* amorphous SiO2 (low density), reaction Si-O + NH3 → Si-NH2 + H-O of one molecule with one Si-O bond, attack on Si bonded to 4 O, cleaving one typical 1.61 Å bond to O that bridges 2 Si at 146°: r2SCAN+rVV10 (remark: barely checked against measurements; the glass is a bond-switching model; probably about 0.2 eV too low, to judge by coupled cluster on molecules; the starting state may be no true minimum) barrier height from the molecule's lowest-energy configuration adjacent to the bond 2.10 eV